crystal; symmetry; method; result
Be7CdSi8As4P12; P1, triclinic; hybrid DFT (HSE06); calculated bandgap energy 1.54 eV
Bi2GeTe4; R3m; r2SCAN+D4; total magnetic moment per atom 0.00 μB per atom
Ca2AuN (010) surface; Cmcm, orthorhombic; RPBE; DFT-RPBE adsorption energy E_ads of N 1.61 eV
LiCu7P8N16 (100) surface; I-4, tetragonal; DFT (r2SCAN); surface energy per unit area 1.76 J/m^2